With HSE12, we obtain for the (100) surface of CoAuCu4Sn6 [C2/m] (12.5 Å film) (remark: doubtful: it includes the strain energy of another functional's geometry) a surface energy of 1.00 J/m2.